First-principles data

formula  symmetry  system  theory  remark  result  measured
Mn6Bi3SeS2  C2/m, #12  -  HSEsol  -  net magnetic moment μ 2.32 μ_B/atom  -
MgBe5S2Te4  P3m1, #156  uniaxially strained by +1.5% along [0001]  MVS  -  calculated band gap E_g 1.33 eV  -
VTa2NbC4  Pmmm, #47  -  DFT (r2SCAN)  -  formation energy -0.67 eV/atom  -
ZnSiO3  R3c, #161  -  DFT (PBEsol)  -  static k value 24.3  -
Sn2Se5  C2/m, #12  -  hybrid DFT (HSE06)  -  formation energy -0.12 eV/atom  -
ZrN  P63/mmc  -  r²SCAN-L  -  electronic DOS in a window of about ±0.2 eV centered on the Fermi energy 0.286 states/eV per atom; mean Fermi velocity ⟨v_F⟩ 4.624 10⁵ m/s  -
AlBiO2  C2/m, #12  -  MACE-MPA-0 (machine-learned potential)  -  formation energy -2.04 eV/atom  -
InGaSeTe  P3m1, #156  -  optB88-vdW  -  average volume per atom 31.6 Å^3/atom  -
RbKLiP  P6_3mc, #186  -  HISS  doubtful: it relaxed to a cell whose proportions differ from the given one's by over 8%  calculated E_g^dir 1.174 eV; harmonic average of the effective mass of holes over crystal directions 0.979 m0; Hill-averaged shear modulus G_H 6.71 GPa; polycrystalline Young's modulus (Hill) 16.76 GPa; C11 32.96 GPa; C12 18.30 GPa  -
ordered Ge0.25Si0.75C  P-4m2, #115  uniaxially strained by +1.5% along [001]  DFT (r2SCAN)  -  strain energy per atom 2.482 meV per atom; tension-positive uniaxial stress 5.008 GPa  -
CsScS2  P63/mmc  -  LDA (VWN)+SOC  -  calculated E_g^dir 2.222 eV  -
ZrGe2O6  P-31m, #162  -  HSE06+BSE  -  electron–hole binding energy of the lowest direct excitonic state 0.751 eV; E_opt (first bright exciton) 4.799 eV; index of refraction n at a wavelength of 589 nm accounting for electron-hole attraction 2.044  -
L12 Mn3Ge  Pm-3m  -2% biaxial strain in the (001) plane  LAK  doubtful  average volume per atom 15.7 Å^3/atom  -
InGa3P2Bi2  P-4m2  -  hybrid DFT (HSE06)  -  electronic DOS in a window of about ±0.2 eV centered on the Fermi energy 0.051 states/eV per atom  -
As2SSe2  R-3m  -  DFT-LDA  -  formation energy -0.21 eV/atom  -
Ba2MnZn2As2O2  I4/mmm  +0.5% biaxial strain in the (001) plane  hybrid DFT (HSE06)  -  calculated band gap E_g 0.00 eV  -
Mg2AgInSe4  I-42m, #121  under an applied pressure of 4 GPa  DFT (r2SCAN)  -  ΔV/V_0 -6.675 %  -
O3-NiO2  -  -  HSE06+D3  -  calculated E_g^dir 2.931 eV  -
BaSnS3  R-3c, #167  -  vdW-DF-C09  doubtful: the gap is so narrow that the bands may be inverted  harmonic average of the effective mass of holes over crystal directions 0.435 m0  -
ZrS2  R-3m, #166  biaxial ε_∥ = -2%, (0001) plane  r²SCAN+D3(BJ)  -  average volume per atom 22.3 Å^3/atom  -
MgCdZn2Te4  R3m, #160  -  MACE-MPA-0 (machine-learned potential)  -  average volume per atom 32.7 Å^3/atom  -
NiO  R-3m, #166  uniaxially strained by -1% along [1-100]  rigid-ion Morse (force field)  -  frequency of the highest optical mode at Γ in the computed cell 726.5 cm^-1; strain energy per atom 0.847 meV per atom; tension-positive uniaxial stress -2.954 GPa  -
SrLi2Al3  P6/mmm, #191  -  HISS  -  electronic DOS in a window of about ±0.2 eV centered on the Fermi energy 0.319 states/eV per atom  -
CaCu2InS4  I-42m, #121  -  PET-MAD-S 1.6 (machine-learned potential)  -  bulk modulus B_0 58 GPa  -
cubic CaF2  -  -  DFT (PBEsol)  -  density ρ 3.260 g/cc; average nearest-neighbor distance ⟨d_NN⟩ 2.346 Å; cell length a 5.418 Å; average Ca-site bond length (8 nearest neighbors) 2.346 Å  density 3.2 g/cm³ (fluorite), a = 5.451 Å
Pt3TeSOSe3  Cm, #8  -  rVV10  -  Hill-averaged shear modulus G_H 27.84 GPa; polycrystalline Young's modulus (Hill) 69.83 GPa; frequency of the highest optical mode at Γ in the computed cell 393.2 cm^-1; mixing enthalpy with respect to Cm Pt3TeS2Se3 and Cm Pt3TeO2Se3 17.07 meV per atom; Poisson's ratio (Voigt–Reuss–Hill average) 0.254; v_L (polycrystal) 3.096 km s⁻¹  -
CaSnTeO6  P312, #149  -  PET-MAD-S 1.6 (machine-learned potential)  -  C44 45.80 GPa; Poisson's ratio (Voigt–Reuss–Hill average) 0.277; v_L (polycrystal) 5.832 km s⁻¹; shear sound speed (polycrystalline) 3.239 km s⁻¹; elastic Debye temperature θ_D 451.0 K  -
ordered MgS0.2Se0.8  Immm, #71  -  DFT (r2SCAN)  -  formation energy -1.50 eV/atom  -
CdCN2  R-3m  +2.4% shear strain between [11-20] and [1-100]  r²SCAN+D3(BJ)  without LO-TO splitting  highest-frequency Γ mode without LO–TO splitting 2053 cm^-1  -
Ir3RhP4S4  R3, #146  -  hybrid DFT (HSE06)  -  density ρ 8.643 g/cc; average nearest-neighbor distance ⟨d_NN⟩ 2.217 Å; cell length a 7.970 Å; cell length c 9.763 Å; mean interatomic distance between iridium and its 6 nearest neighbouring atoms 2.365 Å; mean interatomic distance between rhodium and its 6 nearest neighbouring atoms 2.368 Å  -
Sc2GaN3  I4/mmm  -1% biaxial strain in the (001) plane  hybrid DFT (HSE06)  -  calculated E_g^dir 1.550 eV; strain energy per atom 2.717 meV per atom; mean in-plane stress (negative in compression) -4.145 GPa  -
SrCa5O6  C2/m  -  v2-sregTM  doubtful  average electron effective mass 0.55 m0  -